Computed values

At the r2SCAN+rVV10 level, Ru(0001) with adsorbed HCl and no other surface species or termination layer (coverage 0.99 per nm², intact) (remark: at best metastable, as a reacted form is lower in r2SCAN+rVV10) shows a net Bader charge on the adsorbate of 0.03 e and a work function change on adsorption of -0.48 eV.